## Hf0.5Zr0.5O2:Ca,Ta (6.25 and 12.5 cat%, respectively) in the monoclinic P21/c phase, relaxed lattice parameters and positions (zero stress), one Hf13Zr13Ta4Ca2O64 SQS, no configurational averaging
r2SCAN meta-GGA results
remark: not checked against measurements
shortest edge of the pseudocubic cell: 5.132 Å
middle edge of the pseudocubic cell: 5.201 Å
longest edge of the pseudocubic cell: 5.306 Å

## tetragonal (P42/nmc) HfO2 with Ba on 6.25% of the cation sites and Ta on 12.5% of the cation sites, stress-free, one quasi-random Hf26Ta4Ba2O64 cell
HSE06 hybrid DFT results
remark: not checked against measurements; the tetragonal cell is distorted, and is tetragonal only on average
shortest edge of the pseudocubic cell: 5.119 Å
middle edge of the pseudocubic cell: 5.150 Å
longest edge of the pseudocubic cell: 5.227 Å

## polar o-HfO2 with 6.25% of the cations replaced by Lu and 1.56% of the O sites left vacant as compensation, -2% biaxial strain relative to the polar phase's (001) plane, lowest-energy orientation for this phase, one Hf30Lu2O63 SQS cell
DFT-LDA results
remark: not checked against measurements
shortest edge of the pseudocubic cell: 4.888 Å
middle edge of the pseudocubic cell: 5.085 Å
longest edge of the pseudocubic cell: 5.211 Å

## Pbca ZrO2 with 3.12% Mg cation-site substitution, 1.56% compensating O-site vacancies and 1.56% uncompensated O-site vacancies, relaxed lattice parameters and positions (zero stress), one Zr31MgO62 SQS, no configurational averaging
r2SCAN+rVV10 results
remark: not checked against measurements
shortest edge of the pseudocubic cell: 5.029 Å
middle edge of the pseudocubic cell: 5.086 Å
longest edge of the pseudocubic cell: 5.247 Å